First-principles data

Bi substituting for Pb in Pb2TiNbO6 (space group Fm-3m) (1 in 8) was studied in hybrid DFT (HSE06), where its mean density of states in a window of roughly ±0.4 eV centred on EF equals 0.310 states/eV per atom.

Within hybrid DFT (HSE06), Hf2TiVTa4Ge4 (space group No. 38) is found to have a theoretical energy gap of 0.00 eV.

Neutral interstitial B in Mg3BN3 (space group No. 176) (28-atom simulation cell, with respect to the elemental phases) was studied in hybrid DFT (HSE06), where its energy of formation equals 4.10 eV.

Within hybrid DFT (HSE06), the Pd2Au5Ag2 (001) surface (space group No. 12) (8.1 Å thin film) (remark: doubtful) is found to have a mean density of states in a window of roughly ±0.2 eV centred on EF of 0.191 states/eV per atom.

the ScMnPt2 (100) surface (space group No. 139) (8.2 Å thin film) was studied in TM, where its workfunction equals 4.16 eV.

Within DFT (PBEsol), Sc6FeZn5 (space group No. 71) is found to have a Debye temperature from elastic constants of 384.2 K.

TaVCdBr6 (space group Cm) was studied in r2SCAN+D3(BJ), where its average distance between V and its 6 nearest neighbours equals 2.653 Å and its average distance between Ta and its 6 nearest neighbours equals 2.682 Å.

the rhombohedral KO3I (11-20) surface (space group No. 160) (6.2 Å thin film) was studied in HSE06@PBE, where its IP equals 7.13 eV.

A (101) film of Ti3RuZn2 (film thickness ~9 Å, {310}-oriented with respect to the parent cubic axes) was studied in hybrid DFT (HSE06), where its theoretical energy gap equals 0.00 eV.

A neutral Br vacancy in Rb2NaRhBr6 (space group No. 164) (30 atoms per supercell) was studied in DD-PBE0, where its theoretical largest energy gap near the Fermi level equals 3.587 eV, its theoretical highest occupied to lowest unoccupied eigenvalue gap equals 3.587 eV, its total magnetization of the cell equals 1 μ_B and its largest single-site spin moment (m_max) equals 0.800 μ_B.

A neutral Ag vacancy in Ba2SrAg6 (space group P-31m) (27-atom cell) was studied in r2SCAN+SOC, where its mean density of states in a window of roughly ±0.4 eV centred on EF equals 0.414 states/eV per atom.

Within DFT (PBEsol), PdAgTl2Cl6 (space group No. 87) is found to have a mean density of states in a window of roughly ±0.4 eV centred on EF of 0.218 states/eV per atom.

Within optPBE-vdW, a neutral Si vacancy (5-fold site) in Y2Pd4ZnSi3 (space group No. 115) (30 atoms per supercell) is found to have a mean density of states in a window of roughly ±0.4 eV centred on EF of 0.533 states/eV per atom.

Within DFT (r2SCAN), neutral interstitial Zr in LaZrGe (space group No. 129) (24 atoms per supercell) is found to have a largest displacement magnitude among host-lattice atoms of 0.354 Å.

Within r2SCAN+SOC, neutral antisite vanadium on the Ga sublattice in VRu2Ga (space group No. 225) (32 atoms per supercell) is found to have a mean density of states in a window of roughly ±0.4 eV centred on EF of 0.535 states/eV per atom.

Within r2SCAN+rVV10, Bi substituting for Se (site 8 of 10) in Ta2Nb2MoSe10 (space group Cm) (1 in 30) (remark: doubtful: it includes the strain energy of another functional's geometry) is found to have a ΔE_sub of 1.99 eV.